Simulation summary

DFT (r2SCAN) gives V_O with H and F added, near the amorphous SiO2/amorphous InGaZnO4 interface (d_int = 2.2 Å (in a-InGaZnO4, from interface #1)) (remark: one site in one model; a lower structure may be missing; not checked against measurements) an energy released on binding free H and F atoms, with the system held at charge +2 throughout of 8.53 eV, an energy to remove the bound H and F as free atoms, with EF at the VBM of amorphous InGaZnO4 of 8.53 eV, a binding energy of one H and one F atom with respect to free atoms, positive for bound, Fermi level at the middle of the amorphous InGaZnO4 band gap of 8.53 eV and an Eb(H + F), free-atom reference, positive if bound, EF at EC(amorphous InGaZnO4) of 8.53 eV.